Computed values

Task: estimate the OFR2 result for Cu2HgGeSSe3 (space group Cm) (at 2 GPa).
Answer: average volume per atom 21.4 Å^3/atom

Q: What does DFT (r2SCAN) give for Bi3Sb2Te (space group P-3m1)?
A: The average volume per atom is 32.6 Å^3/atom.